Relaxed structures from a DFT study of the reaction Al(CH3)* → Al* + CH3* on Al-terminated Al3Ti(110) precovered with 5.7 Al(CH3) per nm²

They can include metastable forms and reference structures, such as a clean host or a free molecule. Learned potentials proposed many of the starting structures, and made any amorphous part.

A slab (Al74C8H24Ti18), relaxed in rev-vdW-DF2 with the first 48 atoms held:
124
Lattice="10.842 0 0 -2.7105 12.9145 0 0 0 25" pbc="T T F"
Al 1.355 2.152 6
Al 4.066 2.152 6
Al 6.776 2.152 6
Al 9.487 2.152 6
Al -1.355 6.457 6
Al 1.355 6.457 6
Al 4.066 6.457 6
Al 6.776 6.457 6
Al -1.355 10.762 6
Al 1.355 10.762 6
Al 4.066 10.762 6
Al 6.776 10.762 6
Al 0 0 7.355
Ti 2.711 0 7.355
Al 5.421 0 7.355
Ti 8.132 0 7.355
Ti 0 4.305 7.355
Al 2.71 4.305 7.355
Ti 5.421 4.305 7.355
Al 8.132 4.305 7.355
Al 0 8.61 7.355
Ti 2.711 8.61 7.355
Al 5.421 8.61 7.355
Ti 8.131 8.61 7.355
Al 1.355 2.152 8.71
Al 4.066 2.152 8.71
Al 6.776 2.152 8.71
Al 9.487 2.152 8.71
Al -1.355 6.457 8.71
Al 1.355 6.457 8.71
Al 4.066 6.457 8.71
Al 6.776 6.457 8.71
Al -1.355 10.762 8.71
Al 1.355 10.762 8.71
Al 4.066 10.762 8.71
Al 6.776 10.762 8.71
Ti 0 0 10.066
Al 2.711 0 10.066
Ti 5.421 0 10.066
Al 8.132 0 10.066
Al 0 4.305 10.066
Ti 2.71 4.305 10.066
Al 5.421 4.305 10.066
Ti 8.132 4.305 10.066
Ti 0 8.61 10.066
Al 2.711 8.61 10.066
Ti 5.421 8.61 10.066
Al 8.131 8.61 10.066
Al 1.36 2.142 11.444
Al 6.778 2.149 11.417
Al 9.492 2.137 11.41
Al 4.076 2.159 11.405
Al 1.347 6.452 11.375
Al 4.061 6.46 11.438
Al 6.771 6.47 11.443
Al 9.483 6.464 11.379
Al 6.775 10.745 11.437
Al -1.339 10.768 11.417
Al 1.368 10.778 11.37
Al 4.072 10.75 11.443
Ti 2.787 0.01 12.672
Ti 2.684 8.617 12.708
Ti 8.139 8.64 12.74
Ti 5.411 4.289 12.809
Al 8.076 4.313 12.765
Al 5.405 8.591 12.834
Al -2.655 12.828 12.754
Ti 5.436 12.893 12.791
Al 2.734 4.289 12.873
Al -0.009 8.729 12.892
Ti -0.024 4.31 12.973
Al 2.755 12.886 12.956
Al 9.481 2.001 14.04
Al 4.102 2.125 14.048
Al 1.344 6.642 13.973
Al -1.356 6.665 13.98
Al 1.349 10.777 13.993
Al 1.348 1.887 14.148
Al 6.796 2.131 14.094
Al 4.034 6.444 14.135
Al 6.797 6.447 14.148
Al -1.374 10.807 14.144
Al 4.045 10.745 14.166
Al 6.79 10.711 14.194
Al 9.078 4.341 15.238
Al 1.335 4.284 15.318
Al 3.13 8.579 15.527
Al -0.083 12.823 15.471
Al 7.681 8.565 15.579
Al 8.006 12.854 15.655
Al 5.393 7.161 16.331
Al 5.391 9.919 16.384
H 0.829 8.762 16.75
H 2.006 12.817 17.006
H -1.216 7.773 17.148
C 1.872 8.628 17.073
C 1.864 4.369 17.218
C 8.584 4.352 17.152
C 8.854 8.557 17.195
C 0.918 12.811 17.184
H 8.714 0.482 17.267
H 7.516 4.124 17.284
H 2.959 4.406 17.321
H -1.471 9.523 17.316
C 9.808 0.407 17.359
H 8.783 5.338 17.6
H 10.196 1.387 17.682
H 9.167 3.594 17.698
H 1.442 5.263 17.703
H 1.93 7.697 17.661
H 2.126 9.463 17.746
H 3.376 0.776 17.797
H 1.497 3.478 17.752
H 0.673 11.909 17.768
H 5.298 5.122 17.93
C 5.35 6.213 18.071
H 8.255 8.383 18.104
H 7.331 12.59 18.148
C 5.196 10.563 18.248
H 4.729 11.557 18.306
H 6.25 6.431 18.665
H 4.47 6.519 18.658
H 4.55 9.854 18.792
H 6.163 10.607 18.772
